Simulation summary

An O atom (bonded to 2 In and 1 Ga at 1.85 to 2.25 Å) in amorphous In-Ga oxide (In:Ga = 2:1) (defect-free, quenched sample 2) was studied in HSE06 on r2SCAN geometries (remark: such values missed their lab check; a learned potential made the glass), where its ¹⁷O QCC (C_Q) equals -2.46 MHz.

An O atom (bonded to 1 In, 1 Ga and 2 Zn at 1.87 to 2.17 Å) in amorphous phase of In-Ga-Zn-O with 1:1:4 cation stoichiometry (quenched structure 2, no defects) was studied in r2SCAN with semicore states (remark: such values missed their lab check; a learned potential made the glass), where its ¹⁷O QCC (C_Q) equals 2.24 MHz.

An O atom (bonded to 1 In, 1 Ga and 1 Zn; 2.95 Å from the defect) at interstitial H (charge -1; as a hydroxyl; nearest metals Zn at 2.6 Å, In at 2.6 Å, In at 2.7 Å, Ga at 3.0 Å and Ga at 3.1 Å) in amorphous phase of In-Ga-Zn-O with 1:3:2 cation stoichiometry was studied in r2SCAN meta-GGA (remark: such values missed their lab check; a learned potential made the glass; metals trap two of the electrons, and in HSE06 such forms are almost never as stable as charge +1), where its ¹⁷O QCC (C_Q) equals 4.84 MHz and its electric-field-gradient (EFG) asymmetry η equals 0.41.

An O atom (bonded to 2 In, 1 Ga and 1 Zn; 3.52 Å from the defect) at an O vacancy (charge 0; the missing O was bonded to 2 In, 1 Ga and 1 Zn; nearest metals Zn at 1.8 Å, In at 1.9 Å, In at 2.7 Å, Ga at 3.3 Å and Ga at 3.5 Å) in amorphous InGaZnO4 (cooled at 270 K/ps) was studied in LAK on r2SCAN geometries (remark: such values missed their lab check; a learned potential made the glass; includes a lasting rearrangement of the glass), where its ¹⁷O QCC (C_Q) equals -3.14 MHz.

Within LAK on r2SCAN geometries, an O atom (neighbours Ga at 1.82 Å (which has 4 O), Zn at 2.06 Å (4 O), Zn at 2.06 Å (4 O), In at 2.33 Å (5 O); 3.4 Å from the defect) at an O vacancy holding one H (charge +1; as H on metal; the missing O was bonded to 3 In; nearest metals In at 2.0 Å, In at 2.5 Å, Zn at 2.8 Å, In at 2.9 Å and In at 3.3 Å) in amorphous In-Ga-Zn oxide (In:Ga:Zn = 4:2:3) (remark: such values missed their lab check; a learned potential made the glass) is found to have a ¹⁷O QCC (C_Q) of -2.82 MHz and an electric-field-gradient (EFG) asymmetry η of 0.73.

An O atom (bonded to 2 In and 2 Zn; 3.50 Å from the defect) at an O vacancy holding two H (charge +2; as one H on metal and a hydroxyl; the missing O was bonded to 2 In and 2 Zn; nearest metals Zn at 2.0 Å, In at 2.1 Å, In at 2.6 Å, Zn at 3.0 Å and Zn at 3.0 Å) in amorphous oxide of In and Zn in the atomic ratio 1:2 was studied in r2SCAN meta-GGA (remark: such values missed their lab check; a learned potential made the glass), where its ¹⁷O QCC (C_Q) equals 6.29 MHz and its electric-field-gradient (EFG) asymmetry η equals 0.48.

An O atom (bonded to 1 In and 3 Zn; 3.70 Å from the defect) at an O vacancy holding two H (charge +2; as one H on metal and a hydroxyl; the missing O was bonded to 3 In and 1 Zn; nearest metals Zn at 2.1 Å, In at 2.1 Å, In at 2.2 Å, In at 2.7 Å and Zn at 2.8 Å) in amorphous oxide of In and Zn in the atomic ratio 1:3 was studied in r2SCAN meta-GGA (remark: such values missed their lab check; a learned potential made the glass), where its ¹⁷O QCC (C_Q) equals 1.66 MHz and its electric-field-gradient (EFG) asymmetry η equals 0.35.

An O atom (bonded to 4 In; 3.12 Å from the defect) at an O vacancy (charge 0; the missing O was bonded to 4 In; nearest metals In at 2.0 Å, In at 2.1 Å, In at 2.3 Å, In at 2.4 Å and In at 3.5 Å) in amorphous oxide of In and Zn in the atomic ratio 5:1 was studied in r2SCAN meta-GGA (remark: such values missed their lab check; a learned potential made the glass; it may ionize in a larger cell; the sign means little, as η is near 1), where its ¹⁷O QCC (C_Q) equals 1.01 MHz and its electric-field-gradient (EFG) asymmetry η equals 1.

An O atom (of a hydroxyl; neighbours Zn at 2.03 Å (which has 5 O), In at 2.10 Å (5 O), Zn at 2.32 Å (6 O); H at 0.990 Å; 0.99 Å from the defect) at an O vacancy holding two H (charge +2; as one H on metal and a hydroxyl; the missing O was bonded to 3 In and 1 Ga; nearest metals Ga at 1.8 Å, In at 2.3 Å, In at 2.5 Å, In at 2.5 Å and Ga at 3.6 Å) in amorphous phase of In-Ga-Zn-O with 2:1:2 cation stoichiometry was studied in HSE06 on r2SCAN geometries (remark: such values missed their lab check; a learned potential made the glass; the sign means little, as η is near 1), where its ¹⁷O QCC (C_Q) equals 5.09 MHz and its electric-field-gradient (EFG) asymmetry η equals 0.96.

An O atom (bonded to 1 In, 1 Ga and 1 Zn at 1.84 to 2.12 Å) in amorphous phase of In-Ga-Zn-O with 1:1:2 cation stoichiometry (quenched structure 3, no defects) was studied in r2SCAN with semicore states (remark: such values missed their lab check; a learned potential made the glass), where its ¹⁷O QCC (C_Q) equals 3.68 MHz.

An O atom (bonded to 2 In and 1 Zn; 3.44 Å from the defect) at an O vacancy holding one H (charge -1; as H on metal; the missing O was bonded to 3 In and 1 Zn; nearest metals Ga at 1.6 Å, In at 1.7 Å, In at 2.4 Å, Zn at 3.0 Å and In at 3.6 Å) in amorphous phase of In-Ga-Zn-O with 2:1:1 cation stoichiometry was studied in r2SCAN meta-GGA (remark: such values missed their lab check; a learned potential made the glass; metals trap two of the electrons, and in HSE06 such forms are almost never as stable as charge +1), where its ¹⁷O QCC (C_Q) equals 4.10 MHz and its electric-field-gradient (EFG) asymmetry η equals 0.70.

Within LAK on r2SCAN geometries, an O atom (bonded to 2 Ga and 2 Zn; to 1 Ga and 2 Zn without the defect; 2.44 Å from the defect) at interstitial H (charge -1; as H on metal; nearest metals Ga at 1.6 Å, Zn at 1.8 Å, Zn at 2.8 Å, Ga at 2.9 Å and Ga at 2.9 Å) in amorphous oxide of Ga and Zn in the atomic ratio 1:2 (remark: such values missed their lab check; a learned potential made the glass; usually not the lowest form at this charge) is found to have a ¹⁷O QCC (C_Q) of 3.15 MHz.

Within LAK on r2SCAN geometries, an O atom (bonded to 2 In and 2 Zn; 2.80 Å from the defect) at an O vacancy (charge 0; the missing O was bonded to 1 In and 3 Zn; nearest metals Zn at 1.4 Å, Zn at 1.8 Å, Zn at 1.9 Å, In at 2.3 Å and Zn at 3.0 Å) in amorphous In-Zn oxide (In:Zn = 1:1) (remark: such values missed their lab check; a learned potential made the glass) is found to have a ¹⁷O QCC (C_Q) of 2.47 MHz.

An O atom (bonded to 2 In, 1 Ga and 1 Zn at 1.95 to 2.19 Å) in amorphous phase of In-Ga-Zn-O with 3:2:1 cation stoichiometry (quenched structure 2, no defects) was studied in LAK on r2SCAN geometries (remark: such values missed their lab check; a learned potential made the glass), where its ¹⁷O QCC (C_Q) equals 1.64 MHz.

An O atom (bonded to 4 Zn at 1.99 to 2.12 Å) in amorphous oxide of In and Zn in the atomic ratio 1:5 (quenched structure 1, no defects) was studied in HSE06 on r2SCAN geometries (remark: such values missed their lab check; a learned potential made the glass), where its ¹⁷O QCC (C_Q) equals -2.38 MHz.

Within r2SCAN meta-GGA, an O atom (bonded to 1 In, 1 Ga and 2 Zn; 3.36 Å from the defect) at interstitial H (charge +1; as a hydroxyl; nearest metals Ga at 2.3 Å, Ga at 2.3 Å, Zn at 2.4 Å, Zn at 2.5 Å and In at 2.6 Å) in amorphous phase of In-Ga-Zn-O with 2:2:1 cation stoichiometry (remark: such values missed their lab check; a learned potential made the glass; includes a lasting rearrangement of the glass) is found to have a ¹⁷O QCC (C_Q) of -3.56 MHz and an electric-field-gradient (EFG) asymmetry η of 0.07.